Within ωB97M-V/SMD//B3LYP-D4, the fourth transition state in the aqueous cleavage of the Ge-O bond of GeCl3-OGeH3 (a cluster model of GeO2) by OH⁻ (3 further explicit waters, etchant at 1 mol/L, associative path; at this point: Ge-O breaks) is found to have a Ge-O Wiberg bond order (bond to the leaving group) of 0.11, an IAO charge on the central Ge atom of 1.31 e and a partial charge on the leaving oxygen from intrinsic atomic orbital analysis of -0.84 e.
the third transition state in the aqueous cleavage of the Ge-O bond of Ge(OH)F2-OGe(OH)3 (a cluster model of GeO2) by HF with H3O⁺ (3 further explicit waters, etchant at 1 mol/L, its parts already together, associative path; at this point: H transfer) was studied in ωB97M-V/SMD//B3LYP-D4, where its Ge-O Wiberg bond order (bond to the leaving group) equals 0.48, its IAO charge on the central Ge atom equals 1.83 e and its partial charge on the leaving oxygen from intrinsic atomic orbital analysis equals -0.83 e.